## amorphous HfO2 with 6.7 OH per nm², bis(ethylcyclopentadienyl)ruthenium adsorbed on a full inhibitor layer of ethanol (bound by EtOH + OH* → C2H5O* + H2O; 5.9 per nm²), 1.19 nm² cell, gas at 10 Pa
transition-state theory on rev-vdW-DF2//r²SCAN+rVV10 results
remark: not checked against measurements; one patch of a glass that a learned potential made; with estimated vibrations
common logarithm of the fraction of sites occupied by the intact molecule at equilibrium at 250 °C, disregarding reactions: -8.4

## hydroxylated α-Al2O3(0001), with 15.3 bridging OH per nm², band of the bend of OH bonded to two Al (the highest in wavenumber of 5 such; one mode per cell) at the reacting site after the step O-H* + MoCl5 → O-MoCl4* + HCl, 1.4 nm² cell
PBEsol results
remark: not checked against measurements; the product may have lower forms
absolute IR intensity A per cell (E-field perpendicular to the surface): 1.0 km/mol

## cyclo[CCCHCHCH] adsorbed on Ni/Si-terminated NiSi(111) precovered with 13.0 Si per nm², 1.16 nm² cell
optB88-vdW//rev-vdW-DF2 results
remark: the same calculation in rev-vdW-DF2 missed its lab check on clean surfaces; an adsorbed state may be short-lived
adsorption energy penalty vs. the clean surface (positive = weaker binding): 0.06 eV

## amorphous InGaZnO4 cooled from the melt at 3 K/ps, In atom (bonded to 6 O; 3.66 Å from the defect) at interstitial H (charge -1; as H on metal; nearest metals Zn at 1.8 Å, In at 2.0 Å, Zn at 2.1 Å, Ga at 3.1 Å and Ga at 3.4 Å)
LAK on r²SCAN geometries results
remark: such values missed their lab check, which had only other elements; a learned potential made the glass; usually not the lowest form at this charge; includes a lasting rearrangement of the glass
C_Q(¹¹⁵In): -228 MHz